DFT results

When the band of the bend of SH bonded to Hf (mixed with the bend of OH bonded to Hf and Si; one mode per cell) at the reacting site after the step O-Hf(OMe)3* + H2S → O-Hf(OMe)2(SH)* + MeOH (earlier: Hf(OMe)4 monomer binds at O-H and loses OMe as MeOH) on α-cristobalite SiO2(101) with a single-silanol density of 4.9 nm⁻² (1.6 nm² per periodic cell) is calculated with r2SCAN+rVV10 (remark: not checked against measurements; the product may have lower forms; less sure, as it couples to atoms that were held), the infrared intensity (per cell, field normal to the surface) is 5.4 km/mol.
We ran rev-vdW-DF2 on the band of the wag of PH2 bonded to Si (one mode per cell) at the reacting site after the step PH3(g) → PH2* + H* (at the two atoms of one dimer (bare Si and bare Ge)) on clean Si(001)-2×1 (2.4 nm² cell) (remark: not checked against measurements; the product may have lower forms) and found that its infrared intensity (per cell, field normal to the surface) is 1.8 km/mol.
When the band of the Si-C stretch of CH3 bonded to Mg and Si (mixed with the symmetric Si-C stretch of CH3 bonded to Si; one mode per cell) at the reacting site after the step SiMe3(NMe2) → SiMe3* + NMe2* on bare MgO(100) (1.4 nm² cell) is calculated with HSE06-D3(BJ) (remark: not checked against measurements; the product may have lower forms), the infrared intensity (per cell, field normal to the surface) is 3.6 km/mol.
We ran r2SCAN+rVV10 on the band of the antisymmetric Hf-O stretch of O bonded to three Hf and Mo (mixed with the Hf-O stretch of O bonded to Hf and Mo; Mo-O stretch of O bonded to three Hf and Mo; one mode per cell) at the reacting site before the step O-MoO2Cl* + H2O → O-MoO2(OH)* + HCl (earlier: MoO2Cl2 binds at O-H and loses Cl as HCl) on hydroxylated monoclinic HfO2(-111), with 2.3 terminal OH and 2.3 bridging OH per nm² (1.3 nm² cell) (remark: not checked against measurements; less sure, as it couples to atoms that were held) and found that its infrared intensity (per cell, field normal to the surface) is 0.0 km/mol.